A slab model of the (010) surface of Mg2CuNiGe2 (t_film ≈ 12 Å, surface ∥ parent {001}_tet) was studied in mBEEF, where its near-Fermi-level density of states (DOS, window half-width ≈ 0.2 eV) equals 0.524 states/eV per atom. Sb substituting for Te (site 1 of 5) in Cd5ZnSeTe5 in Cm (1 in 15) was studied in r²SCAN+D3(BJ)-ATM, where its substitutional energy equals 1.76 eV. SnGe3STe2Se in P1 was studied in SG4, where its K0 equals 48 GPa. Ca2MgO3 (001) in Immm (19.5 Å thin film) was studied in HSEsol, where its ionization potential (IP) equals 4.16 eV. A neutral Sb-on-Ga antisite (site 2 of 2) in GaAlSb2 in P-4m2 (48-atom cell, from the pure elements) was studied in SevenNet-l3i5 (machine-learned potential), where its E_form equals 1.12 eV. Within HISS, Ga2Al2NP3 in R3m is found to have a theoretical direct band gap of 1.230 eV and a directional harmonic mean hole mass ⟨1/mh*⟩⁻¹ of 0.312 mₑ. NbWMo2 in Immm was studied in PBEsol+DMFT, where its largest paramagnetic-state d-shell local moment at long times equals 0.052 μ_B, its max. d-shell μ_inst equals 1.744 μ_B and its ratio of the quasiparticle effective mass to the band mass equals 1.070. A neutral H interstitial in La5Ga2Sn in I4/mcm (32-atom cell) was studied in HSE06, where its near-Fermi-level density of states (DOS, window half-width ≈ 0.4 eV) equals 0.726 states/eV per atom. Within optB88-vdW, Co3Cu4 in R-3m (remark: doubtful: it includes the strain energy of another functional's geometry) is found to have a formation enthalpy of 0.13 eV atom⁻¹. Ti3Fe3AsP2 in P-62m was studied in HSE06 (remark: doubtful: it includes the strain energy of another functional's geometry), where its formation enthalpy equals -0.56 eV atom⁻¹. Within HSE06, ScPtSn in P6_3mc (remark: doubtful: it includes the strain energy of another functional's geometry) is found to have a formation enthalpy of -1.11 eV atom⁻¹. Ba4Pd2Au in R-3m was studied in PBEsol, where its formation enthalpy equals -0.46 eV atom⁻¹. Within LDA, SrPd2Al in Pmmn (remark: doubtful: it includes the strain energy of another functional's geometry) is found to have a formation enthalpy of -0.74 eV atom⁻¹. Within r2SCAN, a Rb_Ba center (10-fold site) in Ba2RhPdGa in P4/nmm (with 25% rubidium) is found to have an a of 4.492 angstrom, a unit cell dimension c of 15.52 angstrom, a ⟨dNN⟩ (dopant site, 10-fold coordination) of 3.691 angstrom and a change in average atomic volume of 4.431 %. PdPtF8 in Imm2 was studied in SCAN+rVV10 (remark: doubtful: the cell and its end members may not have kept one structure), where its mixing enthalpy with respect to I41md PdF4 and I41md PtF4 equals -7.204 meV atom⁻¹. The (100) surface of YNi2Al2 in I4/mmm (7.9 Å film) was studied in PBEsol (remark: doubtful), where its near-Fermi-level density of states (DOS, window half-width ≈ 0.2 eV) equals 0.685 states/eV per atom.